{"compound": "AuGeSb", "space_group": "#216", "system": "+2% uniaxial deformation along [110]", "method": "r²SCAN", "D(E) averaged from about 0.2 eV below to about 0.2 eV above EF [states/eV per atom]": 0.255, "mean Fermi velocity ⟨vF⟩ [10⁵ m/s]": 7.618, "strain energy per atom [meV/atom]": 0.933, "stress along the uniaxial loading direction (positive for tension) [GPa]": 0.731}
{"compound": "Ga3BN2P2", "space_group": "#156", "system": "at p = 9 GPa", "method": "GGA-PBEsol", "volume [Å³/atom]": 13.1}